1. rubidium hyperoxide (RbO₂) (C2/c, monoclinic), (010) slab, 6.8-Å-thick slab: r2SCAN+D3(BJ) work function 3.63 eV
2. Ni4ZnAl (C2/m), (100) surface, 11.5 Å film: PBEsol work function 4.56 eV